| formula | symmetry | case | theory | net unpaired spin inside the atomic Voronoi polyhedron [electrons] |
|---|---|---|---|---|
| 4H-SiC | P63mc | B on Si's site next to vanadium (V, which isn't a vacancy) on Si's site, 4H polytype, charge -1, spin 1/2, on the hexagonal site of Si and the quasi-cubic site of Si, about C1 symmetry, nucleus: Si with 4 C at 1.86 to 1.89 Å, 3.09 Å from the atom with the most spin | DD-PBE0 on HSE06 geometries | 0.009 |
| monoclinic HfO2 | - | nearest-neighbor C_O–W_Hf pair, charge -1, spin 1/2, on the O site with 4 Hf at a mean 2.20 Å, about C1 symmetry, nucleus: Hf with 6 O at 2.04 to 2.27 Å and 1 C at 2.26 Å, 3.24 Å from the atom with the most spin | PBEsol on HSE06 geometries | -0.004 |